polar Pca2₁ phase of HfO2 with 3.12 cat.% Mg and 3.12 cat.% W, zero external stress, random alloy modelled by one Hf30MgWO64 SQS; r2SCAN+rVV10; Bader charge of Mg (average) 1.78 e; Bader charge of Hf (average) 2.73 e; Bader charge of W (average) 3.14 e; Bader charge of O (average) -1.36 e